| formula | case | functional | remark | result |
|---|---|---|---|---|
| V_O defect in the interface region of a-SiO2 on a-InGaZnO4 | d_int = 3.3 Å (in a-InGaZnO4, from interface #1) | HISS | one site in one model; one charge is only metastable; the glass itself may hold the carrier; includes a wider rearrangement of the stack; a lower structure may be missing; the same calculation in HSE06 missed its lab check | (+2/+1) charge transition level above the VBM of amorphous InGaZnO4 3.78 eV |
| an O vacancy with added N near the interface of amorphous Al2O3 on amorphous InGaZnO4 | 1.2 Å into the amorphous Al2O3 from interface 1 | HISS | one site in one model; includes a wider rearrangement of the stack; an unsure charge correction; the same calculation in HSE06 missed its lab check | (+4/+2) charge transition level above the VBM of amorphous InGaZnO4 1.66 eV |
| H-decorated O vacancy near the interface of amorphous HfO2 on amorphous InGaZnO4 | d_int = 1.1 Å (in a-HfO2, from interface #1) | HSE06 | one site in one model; one charge is only metastable; the passivant doesn't stay bonded at the defect; a nearby site is lower; a lower state of another sort isn't counted; includes a wider rearrangement of the stack; its depth differs with its charge; this method missed its lab check | (+3/+2) charge transition level above the VBM of amorphous InGaZnO4 5.39 eV |